DFT results

PBEsol on rescaled r2SCAN geometries predicts that F trapped at a vacancy of Si in IrSi (space group Pnma) (remark: not checked against measurements) has a log10 of the vacancy concentration per host atom required to trap 50% of the F at 100 °C of -29.9, a log10 of the vacancy concentration per host atom required to trap 50% of the F at 400 °C of -17.0 and a log10 of the vacancy concentration per host atom required to trap 50% of the F at 800 °C of -11.0.
RPBE on rescaled r2SCAN geometries gives F trapped at a vacancy of Si in NiSi2 (space group Fm-3m) (remark: not checked against measurements) a log10 of the vacancy concentration per host atom required to trap 50% of the F at 100 °C of -18.0, a log10 of the vacancy concentration per host atom required to trap 50% of the F at 400 °C of -10.5 and a log10 of the vacancy concentration per host atom required to trap 50% of the F at 800 °C of -7.0.